crystal, space group, method, result
MAX-phase GaTa2C, -, r²SCAN, heat of formation -0.6 eV per atom
hexagonal Al3CrC3, No. 194, r²SCAN, density ρ 3.74 g/cm^3; energy relative to the most stable decomposition products 60 meV atom⁻¹; cohesion energy 5.42 eV per atom